Compound; Space group; System; Functional; Remark; Result
polar orthorhombic HfO2; Pca21, #29; pair made of silicon substituting for hafnium and an oxygen vacancy defect, charge -3, spin 1/2, on the O site with 3 Hf at a mean 2.10 Å, about C1 symmetry, nucleus: O with 4 Hf at 2.14 to 2.23 Å, 3.47 Å from the atom with the most spin; HSE06; the electron may be partly the host's own; net p spin on the atom (in its PAW sphere) 0.019 electrons
zinc-blende GaP; F-43m, #216; zirconium substituting for gallium, net magnetization 0 μB (q = +1), 1 μB (q = 0); HSE06; such values missed their lab check; "emission width at 0 K (electron capture at charge +1) 0.13 eV; emission width at 0 K (hole capture at charge 0) 0.13 eV"
detachment of the C(CHCH3)CHCHCHCHCH ring from Mo(cyclo[C(CHCH3)CHCHCHCHCH])* on Mo(110), with both the ring and Mo remaining adsorbed; -; -; harmonic transition-state theory on r2SCAN+rVV10//rev-vdW-DF2; "the same calculation in rev-vdW-DF2 missed its lab check on barriers; an adsorbate's ring lies on the surface, and has nearly left its metal; close to its periodic image, so may depend on the cell's size"; "log10 of the forward rate constant in s⁻¹ (200 °C) 6.5; log10 of the forward rate constant in s⁻¹ (300 °C) 7.7; log10 of the forward rate constant in s⁻¹ (400 °C) 8.5"
tetragonal (P42/nmc) Hf0.5Zr0.5O2 with Y on 6.25% of the cation sites and P on 6.25% of the cation sites; -; stress-free, one quasi-random Hf14Zr14Y2P2O64 cell; LDA; "not checked against measurements; the tetragonal cell is distorted, and is tetragonal only on average"; "shortest edge of the pseudocubic cell 5.028 Å; middle edge of the pseudocubic cell 5.060 Å; longest edge of the pseudocubic cell 5.124 Å"